r2SCAN predicts that rubidium thorium fluoride (Rb3ThF7) in Cm, monoclinic has a ΔHf of -3.7 eV atom⁻¹. r2SCAN, for the best-conducting or the mean polarisation gives MnGa4 in Im-3m (remark: above a zero of ε1 at 0.91 eV that is too damped to count) an energy of the first plasmon for the polarisation of highest conductivity or averaged over polarisations of 14.72 eV. PBEsol gives Ti3Nb in Fm-3m a ΔHf of 0.1 eV atom⁻¹. HSE06 gives Sr2AsCl in R-3m, rhombohedral a calculated minimum direct energy gap of 2.05 eV.